Simulation summary

Hf5Al11 (space group P4mm), Sn substituting for Al (site 2 of 7), 1 in 22 by OFR2 → DOS within ~0.4 eV of EF 0.374 states/eV per atom
Ta5CN4 (space group No. 187), W substituting for Ta (site 3 of 3), x_W = 5% by HISS → DOS within ~0.4 eV of EF 0.164 states/eV per atom
Rh7Ga (space group No. 225), In substituting for Ga, 1 of 4 replaced by r²SCAN → substitution energy 0.6 eV
lead(IV) oxide (PbO2) (space group No. 62), W substituting for Pb, 1 of 8 replaced by HSE06 (remark: doubtful: the cell isn't fully relaxed) → substitution energy -5.8 eV
SrCaCr2O8 (space group I-4m2), neutral O vacancy (site 2 of 2), 36-atom cell by optPBE-vdW → computed E_LUMO − E_HOMO 0.090 eV
CsO (space group Cmce), S substituting for O, 1 in 16 by TASK → computed largest Eg near the Fermi energy 3.420 eV, computed E_LUMO − E_HOMO 3.420 eV
Fe2PtAl3 (space group P4/mmm), neutral Fe vacancy, 24-atom cell by PBEsol → mean radial displacement of the defect's first coordination shell (positive outward) -0.005 Å, maximum displacement of a host atom from its unrelaxed position 0.039 Å
TaIrCo (space group No. 194), (10-10) slab, 7.3 Å thick by HISS+SOC → DOS within ~0.2 eV of EF 0.173 states/eV per atom